At the transition-state theory on rev-vdW-DF2//r²SCAN+rVV10 (no better than guessing on published processes) level, the initial uptake of BCl3 with no inhibitor on bare Si(100), with buckled dimers (p(2×2)) versus amorphous Al2O3 with 7.2 OH per nm² (precursor at 10 Pa) (remark: this method missed its lab check on sticking probabilities; first steps on ideal surfaces, not a film's selectivity; one patch of a glass that a learned potential made; the slab has a lower form; this approach missed its lab check on selectivity; uptake on bare Si may be too high) shows a common logarithm of the uptake rate on bare Si normalized to that on Al<sub>2</sub>O<sub>3</sub> at 400 °C of -0.8.